## Pt-Ag compound Pt5Ag [#65]
MACE-MPA-0 (machine-learned potential) results
K0: 208 GPa

## CaCuO2 [P4/mmm], +1.6% biaxial strain in the (110) plane, other dimensions held
PET-OMat-S (machine-learned potential) results
total energy per atom referenced to zero strain: 5.300 meV per atom
mean in-plane normal stress in the tension-positive convention: 4.198 GPa

## CdZn2S2Te [#156]
TASK results
effective mass of electrons: 0.22 m₀

## Hg2AsI2 [#2]
rVV10 results
K0: 19 GPa